Computed values

At the transition-state theory on r2SCAN+rVV10 level, the reaction O-H* + Mo(NMe2)4 → O-Mo(NMe2)3* + HNMe2 (Mo(NMe2)4 = tetrakis(dimethylamido)molybdenum) on OH-terminated a-WO₃ (4.1 OH/nm²) as a model for tungsten native oxide (10 Pa gas pressure, 1.46 nm² cell) (remark: not checked against measurements; one patch of a glass that a learned potential made) shows an Arrhenius activation energy of the gaseous product's desorption step, 250 °C of 0.88 eV, a log10 of the prefactor of desorption of the gaseous product in s⁻¹ at 250 °C of 18.5 and a log10 of the desorption rate constant of the gaseous product in s⁻¹ at 250 °C of 10.0.

According to transition-state theory on ωB97M-V//r2SCAN+rVV10, the reaction Ru(cymene)(chd·H)* + H2 → RuH(cymene)* + chd·H2 on hydroxylated monoclinic ZrO2(-111), with 4.5 bridging OH per nm², carrying the product of O-H* + Ru(cymene)(chd) → O-Ru(cymene)(chd·H)* (1.33 nm² cell, gas at 10 Pa) (remark: not checked against measurements) has an Arrhenius activation energy of the gaseous product's desorption step, 250 °C of 1.03 eV and a log10 of the desorption rate constant of the gaseous product in s⁻¹ at 250 °C of 8.2.

At the transition-state theory on ωB97M-V//r2SCAN+rVV10 level, the reaction O-H* + HfCp(NMe2)3 → O-Hf(C5H5)(NMe2)2* + HNMe2 (HfCp(NMe2)3 = (cyclopentadienyl)tris(dimethylamido)hafnium) on hydroxylated monoclinic HfO2(-111), with 2.3 terminal OH and 2.3 bridging OH per nm² (1.31 nm² cell, gas at 10 Pa) (remark: not checked against measurements) shows an Arrhenius activation energy of the gaseous product's desorption step, 250 °C of 0.73 eV and a log10 of the desorption rate constant of the gaseous product in s⁻¹ at 250 °C of 11.5.

According to transition-state theory on rev-vdW-DF2//r2SCAN+rVV10, the reaction [C2H5O]* + HfCl4 → Cl* + [C2H5O]HfCl3 at a full inhibitor layer of ethanol (bound by EtOH + OH* → C2H5O* + H2O; 3.4 per nm²), less one molecule per cell, on amorphous MoO3 with 4.1 OH per nm² (a model of molybdenum's native oxide) (1.46 nm² cell, gas at 10 Pa) (remark: not checked against measurements; in the adsorbed product the ligand only bridges to the surface; one patch of a glass that a learned potential made; other bonds change too; with estimated vibrations) has an Arrhenius activation energy of the gaseous product's desorption step, 250 °C of 1.41 eV and a log10 of the desorption rate constant of the gaseous product in s⁻¹ at 250 °C of 6.0.

At the transition-state theory on r2SCAN+rVV10 level, the reaction O-H* + MoF6 → O-MoF5* + HF (with that O pulled off the surface in the product's settled form) on (0001)-oriented wurtzite ZnO with a hydroxyl-terminated surface carrying 5.6 bridged OH groups/nm² (10 Pa gas pressure, 1.08 nm² cell) (remark: not checked against measurements; the polar slab has an unscreened field) shows an Arrhenius activation energy of the gaseous product's desorption step, 250 °C of 0.55 eV, a log10 of the prefactor of desorption of the gaseous product in s⁻¹ at 250 °C of 15.3 and a log10 of the desorption rate constant of the gaseous product in s⁻¹ at 250 °C of 10.0.

According to transition-state theory on rev-vdW-DF2//r2SCAN+rVV10, the reaction C4H7O2* + H2O → nPrCOOH + OH* at a full inhibitor layer of butanoic acid (bound by nPrCOOH + OH* → C4H7O2* + H2O; 3.4 per nm²) on amorphous SiO₂ surface with an OH density of 4.1 nm⁻² (10 Pa gas pressure, 1.45 nm² cell) (remark: r2SCAN+rVV10 missed its lab check on layers' densities and losses; one patch of a glass that a learned potential made; the slab has a lower form) has an Arrhenius activation energy of the gaseous product's desorption step, 250 °C of 0.97 eV and a log10 of the desorption rate constant of the gaseous product in s⁻¹ at 250 °C of 9.7.

At the transition-state theory on r2SCAN+rVV10 level, the reaction Ru(cymene)(chd) → Ru(cymene)* + chd (Ru(cymene)(chd) = (1,3-cyclohexadiene)(p-cymene)ruthenium) on amorphous TiO₂ surface with an OH density of 4.1 nm⁻² (10 Pa gas pressure, 1.46 nm² cell) (remark: not checked against measurements; one patch of a glass that a learned potential made) shows an Arrhenius activation energy of the gaseous product's desorption step, 250 °C of 0.74 eV, a log10 of the prefactor of desorption of the gaseous product in s⁻¹ at 250 °C of 16.7 and a log10 of the desorption rate constant of the gaseous product in s⁻¹ at 250 °C of 9.5.

At the transition-state theory on optB88-vdW//r2SCAN+rVV10 level, the reaction C3H8ClSi* + H2O → SiMe3Cl + OH* at a full inhibitor layer of chlorotrimethylsilane (bound by SiMe3Cl → SiC3H8Cl* + ½ H2; 2.5 per nm²) on clean (0001) surface of ruthenium (10 Pa gas pressure, 1.57 nm² cell) (remark: r2SCAN+rVV10 missed its lab check on layers' densities and losses; other bonds change too; some of the layer's molecules broke further as it was packed) shows an Arrhenius activation energy of the gaseous product's desorption step, 250 °C of 0.76 eV and a log10 of the desorption rate constant of the gaseous product in s⁻¹ at 250 °C of 8.8.

At the transition-state theory on ωB97M-V//r2SCAN+rVV10 level, the reaction [C8H17O3P]H* + Hf(NMe2)4 → [C8H17O3P]Hf(NMe2)3* + HNMe2 (Hf(NMe2)4 = tetrakis(dimethylamido)hafnium) at a full inhibitor layer of octylphosphonic acid (bound by OctPO3H2 + NH2* → PC8H18O3* + NH3; 4.3 per nm²), less one molecule per cell, on amorphous Si₃N₄ with surface densities of 4.3 NH₂ and 4.3 NH per nm² (10 Pa gas pressure, 1.16 nm² cell) (remark: not checked against measurements; its edge-sharing tetrahedra may be unusually reactive; one patch of a glass that a learned potential made; the reference layer relaxed to a lower form; the slab has a lower form; with estimated vibrations) shows an Arrhenius activation energy of the gaseous product's desorption step, 250 °C of 0.68 eV and a log10 of the desorption rate constant of the gaseous product in s⁻¹ at 250 °C of 11.6.

According to transition-state theory on rev-vdW-DF2//r2SCAN+rVV10, the reaction O-H* + Hf(MeCp)2Me(OMe) → O-Hf(MeCp)2Me* + MeOH (Hf(MeCp)2Me(OMe) = methoxo(methyl)bis(methylcyclopentadienyl)hafnium) on Si(100)-(2×1) surface with one OH and one H per dimer and all OH groups aligned on one side of the row (10 Pa gas pressure, 1.18 nm² cell) (remark: not checked against measurements) has an Arrhenius activation energy of the gaseous product's desorption step, 250 °C of 0.57 eV and a log10 of the desorption rate constant of the gaseous product in s⁻¹ at 250 °C of 11.6.

At the transition-state theory on r2SCAN+rVV10 level, the reaction C2H5O* → C2H4 + OH* at a full inhibitor layer of ethanol (bound by EtOH → C2H5O* + H*; 5.1 per nm²) on clean C54-TiSi₂(001) surface (1.57 nm² surface unit cell) (remark: this method missed its lab check on layers' densities and losses; the slab has a lower form) shows an Arrhenius activation energy of the gaseous product's desorption step, 250 °C of 0.31 eV, a log10 of the prefactor of desorption of the gaseous product in s⁻¹ at 250 °C of 15.1 and a log10 of the desorption rate constant of the gaseous product in s⁻¹ at 250 °C of 12.1.

At the transition-state theory on optB88-vdW//r2SCAN+rVV10 level, the reaction Ru(dmpd)* + H2 → RuH* + Hdmpd on AlN(0001), with NH2 on three in four of the top Al atoms and NH3 on the rest, carrying the product of N-H* + Ru(dmpd)2 → N-Ru(dmpd)* + Hdmpd (1.00 nm² cell, gas at 10 Pa) (remark: not checked against measurements; a structure isn't fully relaxed; the polar slab has an unscreened field; the precursor's own reaction is doubtful; the reference surface relaxed to a lower form) shows an Arrhenius activation energy of the gaseous product's desorption step, 250 °C of 2.59 eV and a log10 of the desorption rate constant of the gaseous product in s⁻¹ at 250 °C of -5.6.

At the transition-state theory on rev-vdW-DF2//r2SCAN+rVV10 level, the reaction [C4H9S]* + Hf(NMe2)4 → NMe2* + [C4H9S]Hf(NMe2)3 (Hf(NMe2)4 = tetrakis(dimethylamido)hafnium) at a full inhibitor layer of butanethiol (bound by BuSH → C4H9S* + H*; 2.5 per nm²), less one molecule per cell, on bare TiC(100) slab (10 Pa gas pressure, 1.21 nm² cell) (remark: not checked against measurements; the separated products may be too high; with estimated vibrations) shows an Arrhenius activation energy of the gaseous product's desorption step, 250 °C of 1.58 eV and a log10 of the desorption rate constant of the gaseous product in s⁻¹ at 250 °C of 6.7.

According to transition-state theory on HSE06-D3(BJ)//r2SCAN+rVV10, the reaction C4H12NOSi* + H* → C4H13NOSi at a full inhibitor layer of bis(dimethylamino)dimethylsilane (bound by SiMe2(NMe2)2 + H* → SiC4H12N* + C2H7N; 2.8 per nm²) on model of the native oxide film on cobalt, wurtzite CoO(0001) with bridging OH at a surface density of 5.7 nm⁻² (1.40 nm² surface unit cell) (remark: r2SCAN+rVV10 missed its lab check on layers' densities and losses) has an Arrhenius activation energy of the gaseous product's desorption step, 250 °C of 1.10 eV and a log10 of the desorption rate constant of the gaseous product in s⁻¹ at 250 °C of 8.8.

At the transition-state theory on rev-vdW-DF2//r2SCAN+rVV10 level, the reaction O-H* + Zr(NMe2)4 → O-Zr(NMe2)3* + HNMe2 (Zr(NMe2)4 = tetrakis(dimethylamido)zirconium) on amorphous RuO₂ film on Ru(0001) bearing 3.8 OH/nm² (model of the native oxide on Ru) (10 Pa gas pressure, 1.57 nm² cell) (remark: not checked against measurements; its electronic state is in doubt; one patch of a glass that a learned potential made) shows an Arrhenius activation energy of the gaseous product's desorption step, 250 °C of 1.12 eV and a log10 of the desorption rate constant of the gaseous product in s⁻¹ at 250 °C of 7.1.

At the transition-state theory on rev-vdW-DF2//r2SCAN+rVV10 level, the reaction Mo(CO)6 → Mo(CO)5* + CO on TiN(111) surface with 1 ML of NH at the lattice positions of the next N layer (10 Pa gas pressure, 0.93 nm² cell) (remark: not checked against measurements) shows an Arrhenius activation energy of the gaseous product's desorption step, 250 °C of 0.10 eV and a log10 of the desorption rate constant of the gaseous product in s⁻¹ at 250 °C of 12.6.

According to transition-state theory on r2SCAN+rVV10, the reaction C2H5S2* → C2H4S + SH* at a full inhibitor layer of 1,2-ethanedithiol (bound by ethanedithiol → C2H5S2* + ½ H2; 6.1 per nm²) on clean (111) surface of copper (1.48 nm² surface unit cell) (remark: this method missed its lab check on layers' densities and losses; with estimated vibrations) has an Arrhenius activation energy of the gaseous product's desorption step, 250 °C of 0.44 eV, a log10 of the prefactor of desorption of the gaseous product in s⁻¹ at 250 °C of 17.1 and a log10 of the desorption rate constant of the gaseous product in s⁻¹ at 250 °C of 12.8.

At the transition-state theory on rev-vdW-DF2//r2SCAN+rVV10 level, the reaction C2H3O2* → CH3* + CO2 at a full inhibitor layer of acetic acid (bound by AcOH → C2H3O2* + ½ H2; 7.2 per nm²) on bare Pt(111) (1.67 nm² cell) (remark: r2SCAN+rVV10 missed its lab check on layers' densities and losses) shows an Arrhenius activation energy of the gaseous product's desorption step, 250 °C of 0.11 eV and a log10 of the desorption rate constant of the gaseous product in s⁻¹ at 250 °C of 13.0.

At the transition-state theory on r2SCAN+rVV10 level, the reaction Ru(chd)(CO)2* + H2 → Ru(chd)(CO)2(H2) (which leaves the surface) on Ru(chd)(CO)₂*-decorated amorphous Al₂O₃ (7.2 OH per nm²), made by Ru(chd)(CO)₃ → Ru(chd)(CO)₂* + CO (10 Pa gas pressure, 1.11 nm² cell) (remark: not checked against measurements; one patch of a glass that a learned potential made; the slab has a lower form) shows an Arrhenius activation energy of the gaseous product's desorption step, 250 °C of 0.70 eV, a log10 of the prefactor of desorption of the gaseous product in s⁻¹ at 250 °C of 17.4 and a log10 of the desorption rate constant of the gaseous product in s⁻¹ at 250 °C of 10.7.

According to transition-state theory on rev-vdW-DF2//r2SCAN+rVV10, the reaction Ru(acac)(CO)2* + H2 → RuH(CO)2* + Hacac on Cu2O(100) with 5.6 bridging OH per nm² (a model of copper's native oxide), carrying the product of O-H* + Ru(acac)2(CO)2 → O-Ru(acac)(CO)2* + Hacac (10 Pa gas pressure, 1.43 nm² cell) (remark: not checked against measurements; the precursor's own reaction is doubtful; the reference surface relaxed to a lower form; the surface rearranged as it relaxed) has an Arrhenius activation energy of the gaseous product's desorption step, 250 °C of 1.32 eV and a log10 of the desorption rate constant of the gaseous product in s⁻¹ at 250 °C of 7.0.

According to transition-state theory on rev-vdW-DF2//r2SCAN+rVV10, the reaction C9H13O3Si* + H2O → SiPh(OMe)3 + OH* at a full inhibitor layer of trimethoxy(phenyl)silane (bound by SiPh(OMe)3 → SiC9H13O3* + ½ H2; 1.3 per nm²) on clean (110) surface of tungsten (10 Pa gas pressure, 1.48 nm² cell) (remark: r2SCAN+rVV10 missed its lab check on layers' densities and losses; some of the layer's molecules broke further as it was packed) has an Arrhenius activation energy of the gaseous product's desorption step, 250 °C of 3.13 eV and a log10 of the desorption rate constant of the gaseous product in s⁻¹ at 250 °C of -7.7.

At the transition-state theory on r2SCAN+rVV10 level, the reaction CH3O3S* + H2 → MeSO3H + H* at a full inhibitor layer of methanesulfonic acid (bound by MeSO3H → CH3SO3* + ½ H2; 5.9 per nm²) on clean (110) surface of molybdenum (10 Pa gas pressure, 1.54 nm² cell) (remark: this method missed its lab check on layers' densities and losses; with estimated vibrations) shows an Arrhenius activation energy of the gaseous product's desorption step, 250 °C of 1.21 eV, a log10 of the prefactor of desorption of the gaseous product in s⁻¹ at 250 °C of 17.6 and a log10 of the desorption rate constant of the gaseous product in s⁻¹ at 250 °C of 5.9.